Formula & Space group & System & Functional & Density of states within about 0.2 eV of the Fermi level [states/eV per atom] & Mean Fermi velocity [10⁵ m/s] & Energy relative to the unstrained cell [meV/atom] & Uniaxial stress, positive in tension [GPa] \\
\hline
Al & Fm-3m & -1% uniaxial strain along [111] & GGA-PBEsol & 0.388 & 14.84 & 0.434 & -1.083 \\